Calculated properties

Within transition-state theory on rev-vdW-DF2//r2SCAN+rVV10, the reaction WF6 → WF5* + F* at a full inhibitor layer of acetic acid (bound by AcOH + OH* → C2H3O2* + H2O; 3.4 per nm²), less one molecule per cell, on amorphous SiO2 surface with an OH density of 4.1 nm⁻² (1.45 nm² periodic slab, gas held at 10 Pa) (remark: not checked against measurements; one patch of a glass that a learned potential made; the product can fall back, so it assumes a further step that takes 1 s; the slab has a lower form; with estimated vibrations) is found to have a log10 of the net turnover frequency in s⁻¹ at 250 °C, neglecting competing reactions of -14.1, a log10 of the net turnover frequency in s⁻¹ at 400 °C, neglecting competing reactions of -14.1 and a log10 of the net turnover frequency in s⁻¹ at 550 °C, neglecting competing reactions of -14.1.
The reaction RuO4 → RuO4* (in which the surface's Si-N bond parts) at a full inhibitor layer of benzenethiol (bound by PhSH + NH2* → C6H5S* + NH3; 3.4 per nm²) on amorphous Si3N4 with 4.3 NH2 and 4.3 NH per nm² (1.16 nm² cell, gas at 10 Pa) was studied in transition-state theory on HSE06-D3(BJ)//r2SCAN+rVV10 (remark: not checked against measurements; from a constrained structure, not a true saddle; its edge-sharing tetrahedra may be unusually reactive; one patch of a glass that a learned potential made; the final products' energy is unknown; the slab has a lower form; with estimated vibrations), where its log10 of the net turnover frequency in s⁻¹ at 150 °C, neglecting competing reactions equals -24.5, its log10 of the net turnover frequency in s⁻¹ at 250 °C, neglecting competing reactions equals -19.7 and its log10 of the net turnover frequency in s⁻¹ at 350 °C, neglecting competing reactions equals -16.3.